First-principles data

Si2Cl6* → SiCl2SiCl3* + Cl* on the Si-terminated TaSi2(10-12) surface with 6.5 CH3O/nm² preadsorbed, supercell area of 1.53 nm² by rev-vdW-DF2 (remark: the surface itself rearranges; the barrier may be too low, as DFT didn't follow the whole path) -> Si-Cl distance in the transition state (breaking bond) 2.47 Å, magnitude of the transition state's imaginary frequency (rigid slab) 117 cm-1, net Bader charge on the adsorbate in the transition state -0.66 e, zero-point correction to the forward barrier -0.05 eV